DFT results

1. Hf$_{2}$RuAu [#225], using the Hf$_{2}$RuCu cell parameters: r2SCAN+D3(BJ)+SOC density of electronic states g(E) within roughly 0.2 eV on either side of the Fermi level 0.695 states/eV per atom, average Fermi velocity 5.296 10⁵ m/s